Simulation summary

compound, space group, case, method, result
Ti3AgTe6, R-3, "(11-20) surface, 6.6 Å film", HSEsol, calculated band gap 0.00 eV
Cd6SSe5, "Cmmm, orthorhombic", "neutral H interstitial, supercell of 24 atoms", LAK, average DOS within approximately ±0.4 eV of the Fermi level 0.067 states/eV per atom